DFT results

[r²SCAN+rVV10] ordered Mg0.5Cd0.5Te0.5S0.5 (R3m): magnetic moment per atom = 0.0 μB per atom
[r2SCAN meta-GGA] Sn3Te4 (Cmmm): magnetic moment per atom = 0.0 μB per atom
[r²SCAN+rVV10] intermetallic Pt3Ag2 (R-3m): magnetic moment per atom = 0.0 μB per atom
[r2SCAN meta-GGA] intermetallic Pm2Ag (P4/mmm) (remark: 4f moments left out): magnetic moment per atom = 0.0 μB per atom
[r2SCAN meta-GGA] AlVO4 (P-1): magnetic moment per atom = 0.0 μB per atom
[r²SCAN+U] Sr2CuF6 (Cmce) (remark: the magnetic order is undecided): magnetic moment per atom = 0.1 μB per atom
[r2SCAN meta-GGA] B8 beryllium telluride: magnetic moment per atom = 0.0 μB per atom
[HSE06 hybrid DFT] Ga4Sb2S9 (P-3c1): magnetic moment per atom = 0.0 μB per atom